Simulation summary

HSEsol run on (11-20)-oriented ZnCN2 surface (space group R-3m), 9.7 Å film finished: ionisation energy = 6.30 eV
DFT-HSE06 run on Sc2AsSe (space group P63/mmc) finished: K0 = 91 GPa
DFT-r2SCAN run on (100)-oriented HgZn4S3Se2 surface (space group Imm2), 7.9 Å film finished: CBM depth below vacuum = 4.07 eV
OFR2 run on (100)-oriented ZnAlNO surface (space group Pca21), 11.0 Å film finished: CBM depth below vacuum = 3.67 eV
rev-vdW-DF2 run on Mo2STe3 (space group P3m1), neutral Te vacancy (site 2 of 3), 24-atom cell, from the pure elements finished: formation enthalpy = 2.47 eV
EAM (force field) run on Co4PtNi3 (space group R3m) finished: Hill shear modulus = 62.75 GPa, VRH-averaged elastic modulus E = 168.6 GPa, stiffness matrix element C11 = 285.0 GPa, stiffness matrix element C12 = 138.8 GPa, stiffness matrix element C13 = 117.0 GPa, stiffness matrix element C33 = 301.6 GPa
MS-B86bl run on (100)-oriented MgPtGa3 surface (space group I4mm), 7.6 Å film (remark: doubtful: it includes the strain energy of another functional's geometry) finished: surface energy per unit area = 0.93 J/m2
HISS run on Zr3VTe8 (space group R-3m), atomically thin sheet, 1 layer (remark: doubtful) finished: E_vac − EF = 5.73 eV
r2SCAN+D3(BJ) run on Te3Se4 (space group C2/m), Br substituting for Se (4-fold site), 1 in 20 finished: length of lattice vector a = 12.70 Å, unit cell dimension b = 3.961 Å, unit-cell parameter c = 9.239 Å, average distance from the dopant site to its 4 nearest neighbors = 3.071 Å, change in average atomic volume = 1.693 %
HISS run on Mn4AlSnC2 (space group P-6m2) (remark: not the ground state) finished: computed band gap = 0.00 eV
DFT-HSE06 run on (111)-oriented Ti6Sn2O surface (space group Fm-3m), 4.8 Å film finished: E_vac − EF = 4.64 eV
DFT-PBEsol run on (001)-oriented ScW surface (space group P4/nmm), 15.0 Å film finished: surface energy per unit area = 0.83 J/m2